Computed values

With PBEsol on HSE06 geometries, we obtain for a W atom occupying a Zr lattice site in monoclinic ZrO2 (charge +1, spin 1/2, about C1 symmetry, nucleus: O with 1 W at 1.91 Å and 2 Zr at 2.18 to 2.21 Å, 1.91 Å from the atom with the most spin) an isotropic ¹⁷O hyperfine coupling a of 3.31 MHz, an axial ¹⁷O hyperfine coupling b (A∥ = a + 2b) of -5.80 MHz, a quadrupole coupling eQVzz/h of ¹⁷O of 2.54 MHz and a net spin on the atom (in its Voronoi cell) of 0.037 electrons.